crystal & symmetry & method & remark & formation energy [eV per atom] \\
\hline
TiRuAl2 & F-43m & RPA@r²SCAN & - & -0.56 \\
TiTaNi2Si2 & Amm2 & PBEsol & - & -0.44 \\
Cu2TlAlS4 & I-42m & PET-OMAD-S (machine-learned potential) & - & -0.54 \\
CaMgSe2 & Cmcm & LDA & - & -1.61 \\
MgCd4S5 & I-4m2 & PBEsol & - & -0.80 \\
Ni2CuIn & I-4m2 & PBEsol & - & -0.04 \\
HfZr3Sn2N2 & P3m1 & optB88-vdW & doubtful: it includes the strain energy of another functional's geometry & -1.21 \\
AgCuGa & Cc & LDA & doubtful: it includes the strain energy of another functional's geometry & -0.02 \\
WVSi2C4 & P3m1 & RPA@r²SCAN & - & 0.13 \\
ZrRuNiGa & F-43m & optB88-vdW & - & -0.50 \\
TaRhSn & F-43m & LDA & - & -0.48 \\
Au3Sn2Pb & R32 & HSE06 & - & -0.10 \\
Pd5PtCu2 & I4/mmm & r²SCAN+SOC & - & -0.08 \\
FeInF6 & R-3 & r²SCAN+rVV10 & not the ground state & -2.73 \\
Sc2PdAg & Fm-3m & MACE-MPA-0 (machine-learned potential) & - & -0.58 \\
ScFeGa5 & P4/mmm & TM & - & -0.44 \\
YCo2P2 & I4/mmm & revTPSS & doubtful: it includes the strain energy of another functional's geometry & -1.08 \\
Cs3KH4S4 & R3m & PBEsol+D3(BJ) & doubtful: it includes the strain energy of another functional's geometry & -0.87 \\
K2NbAsO6 & Fm-3m & LDA & doubtful: it includes the strain energy of another functional's geometry & -2.30 \\
TiRhNi2 & I4/mmm & PBEsol & - & -0.48 \\
Na2Li2ZrO4 & C2/m & r²SCAN+D3(BJ)-ATM & doubtful: it includes the strain energy of another functional's geometry & -2.54 \\
AuAgIn4 & P4/mmm & r2SCAN & - & -0.19 \\
BaZnOS & P3m1 & HSE06 & - & -1.88 \\
Ba2ScTiO6 & Fm-3m & r2SCAN & - & -3.30 \\